Calculated properties

HSE06-D3(BJ) on r2SCAN+rVV10 geometries predicts that one CO molecule on free-standing monolayer h-BN with a triangular 16-atom hole (ten B and six N) whose 12 rim atoms are replaced by O (the relaxed defect's two sides differ, and one is called the upper, in its physisorption well on the upper side) has a theoretical E_LUMO − E_HOMO at Γ (112 sheet atoms per periodic cell) of 6.03 eV.
HSE06-D3(BJ) on r2SCAN+rVV10 geometries predicts that a single Si atom on a freestanding 1H-WS₂ monolayer with one S vacancy in the top surface (arriving from the lower side, at its landing site) has a theoretical E_LUMO − E_HOMO at Γ (80 sheet atoms per periodic cell) of 1.04 eV.
HSE06-D3(BJ) on r2SCAN+rVV10 geometries predicts that one He atom on free-standing monolayer h-BN with a 16-atom hole (four rings, fused as in pyrene) whose 10 rim atoms each carry one H (weakly bound in the physisorption well above the upper face, relaxed defect asymmetric between its faces) has a theoretical E_LUMO − E_HOMO at Γ (122 sheet atoms per periodic cell) of 5.79 eV.